Computed values

compound & symmetry & system & functional & remark & result \\
\hline
α-Al2O3 & R-3c & interstitial Ta, net spin 1 μB at charge 0 and 2 μB at charge -1, in a metastable form at charge 0 & r²SCAN & one charge is never the lowest (negative U); the spin is unsure; one vibration describes it poorly; such values missed their lab check & Huang–Rhys factor in charge state 0, starting from the geometry of charge state -1 49; ħω_eff, charge state q = 0, along the 0/-1 configuration coordinate 41 meV; ħω_eff, charge state q = -1, along the 0/-1 configuration coordinate 45 meV; photoluminescence linewidth at 0 K for recombination of a valence-band hole with the defect in charge state -1 0.52 eV \\
GaN & - & H–Sn complex (H$_{i}$–Sn$_{Ga}$), total magnetic moment 0 μB for q = +2 and 1 μB for q = +1, metastable configuration at q = +2 & HSE06 & one charge is never the lowest (negative U); the pair isn't bound at some charges; one vibration describes it poorly; such values missed their lab check & Huang–Rhys factor in charge state +2, starting from the geometry of charge state +1 32; ħω_eff, charge state q = +2, along the +2/+1 configuration coordinate 41 meV; ħω_eff, charge state q = +1, along the +2/+1 configuration coordinate 48 meV; photoluminescence linewidth at 0 K for recombination of a valence-band hole with the defect in charge state +1 0.37 eV \\
alpha-quartz SiO2 & P3221 & F on O's site next to a vacancy of O, net spin 0 μB at charge +1 and 1 μB at charge 0 & r²SCAN & one vibration describes it poorly; such values missed their lab check & Huang–Rhys factor in charge state +1, starting from the geometry of charge state 0 40; ħω_eff, charge state q = +1, along the +1/0 configuration coordinate 45 meV; Huang–Rhys factor in charge state 0, starting from the geometry of charge state +1 60; ħω_eff, charge state q = 0, along the +1/0 configuration coordinate 36 meV; photoluminescence linewidth at 0 K for recombination of a valence-band hole with the defect in charge state 0 0.61 eV \\
zircon-type ZrSiO$_{4}$ & - & N replacing O, total magnetic moment 0 μB for q = +1 and 1 μB for q = 0 & r²SCAN & one charge is never the lowest (negative U); the same atoms are lower as another defect; the spin is unsure; a lower electronic state was found; one vibration describes it poorly; such values missed their lab check & Huang–Rhys factor in charge state +1, starting from the geometry of charge state 0 17; ħω_eff, charge state q = +1, along the +1/0 configuration coordinate 70 meV; Huang–Rhys factor in charge state 0, starting from the geometry of charge state +1 110; ħω_eff, charge state q = 0, along the +1/0 configuration coordinate 37 meV \\
m-ZrO$_{2}$ & - & N replacing O, oxygen site having 3 zirconium neighbours, mean distance 2.09 Å, excess of spin-up over spin-down worth 0 μB at charge +3 and 1 μB at charge +2, charge +2 relaxed to a metastable form & HSE06 & one charge is never the lowest (negative U); the spin is unsure; a lower electronic state was found; one vibration describes it poorly; such values missed their lab check & Huang–Rhys factor in charge state +3, starting from the geometry of charge state +2 26; ħω_eff, charge state q = +3, along the +3/+2 configuration coordinate 73 meV; ħω_eff, charge state q = +2, along the +3/+2 configuration coordinate 35 meV \\
zinc-blende GaAs & F-43m & Se on As's site next to a vacancy of As, net spin 0 μB at charge +2 and 1 μB at charge +1 & DD-r2SCAN & one charge is never the lowest (negative U); the pair isn't bound at some charges; one vibration describes it poorly; such values missed their lab check & Huang–Rhys factor in charge state +2, starting from the geometry of charge state +1 47; ħω_eff, charge state q = +2, along the +2/+1 configuration coordinate 12 meV; Huang–Rhys factor in charge state +1, starting from the geometry of charge state +2 35; ħω_eff, charge state q = +1, along the +2/+1 configuration coordinate 15 meV \\
anatase TiO2 & I41/amd & N on O's site, net spin 1 μB at charge +2 and 0 μB at charge +1, in a metastable form at charge +1 & r²SCAN & one charge is never the lowest (negative U); it has rearranged away from the named sites; a lower electronic state was found; one vibration describes it poorly; such values missed their lab check & Huang–Rhys factor in charge state +2, starting from the geometry of charge state +1 51; ħω_eff, charge state q = +2, along the +2/+1 configuration coordinate 20 meV; Huang–Rhys factor in charge state +1, starting from the geometry of charge state +2 25; ħω_eff, charge state q = +1, along the +2/+1 configuration coordinate 35 meV \\
AlN & - & P replacing Al, total magnetic moment 1 μB for q = +1 and 0 μB for q = 0, metastable configuration at q = 0 & r²SCAN & one charge is never the lowest (negative U); one vibration describes it poorly; such values missed their lab check & Huang–Rhys factor in charge state +1, starting from the geometry of charge state 0 39; ħω_eff, charge state q = +1, along the +1/0 configuration coordinate 49 meV; Huang–Rhys factor in charge state 0, starting from the geometry of charge state +1 46; ħω_eff, charge state q = 0, along the +1/0 configuration coordinate 43 meV; photoluminescence linewidth at 0 K for recombination of a valence-band hole with the defect in charge state 0 0.54 eV \\
β-Ga2O3 & C2/m & S on O's site next to a vacancy of O, on the O site with 3 Ga neighbours at a mean 1.91 Å and the O site with 3 Ga neighbours at a mean 1.91 Å, net spin 0 μB at charge +2 and 1 μB at charge +1, in a metastable form at charge +2 & DD-r2SCAN & one charge is never the lowest (negative U); one vibration describes it poorly; from an extrapolated curve; such values missed their lab check & Huang–Rhys factor in charge state +1, starting from the geometry of charge state +2 74 \\
beta-Si$_{3}$N$_{4}$ & P6$_{3}$/m, no. 176 & H–Ge complex (H$_{i}$–Ge$_{Si}$), total magnetic moment 0 μB for q = +1 and 1 μB for q = 0 & HSE06 & it has rearranged away from the named sites; one charge is never the lowest (negative U); one vibration describes it poorly; such values missed their lab check & Huang–Rhys factor in charge state +1, starting from the geometry of charge state 0 68; ħω_eff, charge state q = +1, along the +1/0 configuration coordinate 45 meV; ħω_eff, charge state q = 0, along the +1/0 configuration coordinate 41 meV \\
AlAs & - & H interstitial, total magnetic moment 0 μB for q = +1 and 1 μB for q = 0 & HSE06 & one charge is never the lowest (negative U); one vibration describes it poorly; such values missed their lab check & Huang–Rhys factor in charge state +1, starting from the geometry of charge state 0 58; ħω_eff, charge state q = +1, along the +1/0 configuration coordinate 29 meV; ħω_eff, charge state q = 0, along the +1/0 configuration coordinate 32 meV \\
2H-WS2 & P63/mmc & interstitial H, net spin 0 μB at charge +1 and 1 μB at charge 0, in a metastable form at charge +1 & DD-r2SCAN & one vibration describes it poorly; from an extrapolated curve; such values missed their lab check & Huang–Rhys factor in charge state 0, starting from the geometry of charge state +1 11 \\
C-type Y$_{2}$O$_{3}$ & - & Sb replacing Y, yttrium site having 6 oxygen neighbours, mean distance 2.28 Å, excess of spin-up over spin-down worth 0 μB at charge 0 and 1 μB at charge -1, charge 0 relaxed to a metastable form & HSE06 & one charge is never the lowest (negative U); one vibration describes it poorly; from an extrapolated curve; such values missed their lab check & Huang–Rhys factor in charge state -1, starting from the geometry of charge state 0 90 \\
monoclinic HfO$_{2}$ & P2$_{1}$/c, no. 14 & Ni interstitial, total magnetic moment 1 μB for q = +1 and 0 μB for q = 0 & r²SCAN & a lower electronic state was found; one vibration describes it poorly; such values missed their lab check & Huang–Rhys factor in charge state +1, starting from the geometry of charge state 0 72; ħω_eff, charge state q = +1, along the +1/0 configuration coordinate 20 meV; Huang–Rhys factor in charge state 0, starting from the geometry of charge state +1 73; ħω_eff, charge state q = 0, along the +1/0 configuration coordinate 22 meV \\
alpha-quartz GeO$_{2}$ & P3$_{1}$21, no. 152 & Mg replacing Ge, total magnetic moment 0 μB for q = 0 and 1 μB for q = -1, metastable configuration at q = -1 & HSE06 & it has rearranged away from the named sites; one vibration describes it poorly; from an extrapolated curve; such values missed their lab check & Huang–Rhys factor in charge state -1, starting from the geometry of charge state 0 63 \\
4H-SiC & - & F–Si complex (F$_{i}$–Si$_{C}$), at the h site of C, total magnetic moment 0 μ_B for q = +1 and 1 μ_B for q = 0, metastable configuration for q = +1 & r²SCAN & one charge is never the lowest (negative U); one vibration describes it poorly; such values missed their lab check & Huang–Rhys factor in charge state +1, starting from the geometry of charge state 0 42; ħω_eff, charge state q = +1, along the +1/0 configuration coordinate 28 meV; ħω_eff, charge state q = 0, along the +1/0 configuration coordinate 42 meV \\